Simulation summary

H/Ru(0001) (1 ML, fcc hollow), Br atom (bonded to 3 Ru of the surface) of reacted Br2 (split into 2 × Br (on Ru)), coverage = 0.99/nm2
functional: RPBE ΔSCF on r²SCAN+rVV10 geometries
remark: not checked against measurements; other products may be lower
shift in the bromine 3d5/2 binding energy with respect to bromine bonded to bromine in gaseous Br2, once the adsorbate-free surface's work function is added: -3.45 eV

bare α-Al2O3(0001), Br atom (bonded to Al of the surface) of reacted HBr (split into Br (on Al) and H (on O)), coverage 0.73 per nm²
functional: HSE06 ΔSCF on r²SCAN+rVV10 geometries
remark: not checked against measurements; other products may be lower
chemical shift ΔEb of the bromine 3d5/2 binding energy relative to bromine bonded to hydrogen in HBr vapour: -3.45 eV